Computed values

At the ωB97X-D3(BJ) level, the pre-reactive complex in the gas-phase reaction of MoOF4 with Si(OOH)(OSiH3)3 to form MoO(OOSi(OSiH3)3)F3 and HF (singlet; second reactant: a molecular model of a hydroperoxide; surface modeled: silica) shows a molybdenum–fluorine distance for the bond that the reaction cleaves of 1.87 Å, a Mayer bond order of the Mo–F bond broken in the reaction of 0.82, a hydrogen–oxygen distance for the bond that the reaction cleaves of 0.98 Å, a Mayer bond order of the H–O bond broken in the reaction of 0.93, a r(Mo–O) for the bond made in the reaction of 3.26 Å and a Mayer bond order for the molybdenum–oxygen bond established in the course of the reaction of 0.03.